Simulation summary

[r2SCAN with semicore states] amorphous form of InGaZnO4, O atom (bonded to 1 In and 2 Zn at 1.89 to 2.11 Å), melt-quench model no. 4, without defects (remark: such values missed their lab check; a learned potential made the glass): oxygen-17 quadrupolar coupling C_Q = 4.81 MHz